According to PET-OMAD-S (machine-learned potential), TaW4GeSi9 [I4mm] (biaxial ε_∥ = +0.5%, (001) plane) has a V/N of 13.8 Å3/atom.

According to DFT (LDA), TiWO5 [Amm2] (+1.6% uniaxial strain along [010]) has a DOS within ~0.2 eV of E_F of 0.086 states/eV per atom, a strain energy E_s of 3.118 meV/atom and a stress along the uniaxial loading direction (positive for tension) of 5.275 GPa.

At the PBE+D3(BJ) level, Pd3Bi2AlI2 [I-4m2] (pressure: 4.5 GPa) shows a DOS within ~0.2 eV of E_F of 0.339 states/eV per atom.

At the DFT (PBEsol) level, NiCu2Al2 [R3m] shows a cell parameter a of 2.684 angstrom, a c lattice constant of 30.16 angstrom, a mass density of 6.346 g/cm^3 and an average nearest-neighbor distance ⟨d_NN⟩ of 2.505 angstrom.

According to DFT (PBEsol), FeMo2 [P-3m1] (P-3m1-ordered, unlike-pair fraction 67%) has a V/N of 13.9 Å3/atom.

According to DFT (r2SCAN), rock-salt SnP [Fm-3m] has a V/N of 21.4 Å3/atom.

At the DFT (PBE) level, Hf2ZrNbO8 [Pmm2] (biaxial ε_∥ = +2.4%, (010) plane) shows a strain energy E_s of 9.212 meV/atom and a mean in-plane stress (negative in compression) of 5.101 GPa.

At the TPSS level, RuAl2 [I4/mmm] (at 15 GPa) shows a lowest ω_opt(Γ) (< 0 if imaginary) of 297.9 cm-1.

At the DFT (LDA) level, alpha-GeSe (ε_[001] = -4.5%, uniaxial) shows a stress along the uniaxial loading direction (positive for tension) of -1.244 GPa.

According to MACE-MPA-0 (machine-learned potential), HfGeO4 [Cmmm] (biaxial ε_∥ = -0.8%, (010) plane) has a strain energy E_s of 2.627 meV/atom and a mean in-plane stress (negative in compression) of -4.784 GPa.

According to DFT (LDA), CdCl2-type NiCl2 (biaxial ε_∥ = +1%, (0001) plane) (remark: without LO-TO splitting) has a top zone-centre optical mode of 279 cm-1.

At the DFT (PBEsol) level, ZrAg5Sn2 [Pmm2] (-1% biaxial strain in the (100) plane) shows a V/N of 18.6 Å3/atom.